| crystal | space group | case | theory | remark | surface energy γ [J m⁻²] |
|---|---|---|---|---|---|
| rhombohedral ClHNiO | R3m | (0 1 0)-oriented surface, 4.9 Å film | SevenNet-l3i5 (machine-learned potential) | - | 0.5 |
| trigonal ordered W0.5Mo0.5Ru3 | P-3m1 | (10-10)-oriented surface, 9.4 Å film | DFT-r2SCAN | - | 3.0 |
| Pb2CdS3 | Cmcm | (001) surface, 8.7 Å film | HSE12 | doubtful: it includes the strain energy of another functional's geometry | 0.2 |
| trigonal intermetallic Co3PdNi2 | P3m1 | (11-20)-oriented surface, 3.8 Å film | DFT-PBEsol | - | 2.5 |